Q: What does r2SCAN give for tetragonal Sc5Cu2(001) surface [I4/mmm, no. 139]?
A: The surface energy is 1.2 J/m².

Q: What does r²SCAN+rVV10 give for tetragonal ScTaGe [I4/mmm, no. 139]?
A: The mean surface energy of the equilibrium shape is 1.73 J/m², the share of the equilibrium shape on its main form of face is 39 %, the flatness of the equilibrium shape is 1.585, the elongation of the equilibrium shape is 1, the sphericity of the equilibrium shape is 0.88 and the formation energy of a 5 nm particle is -0.382 eV per atom.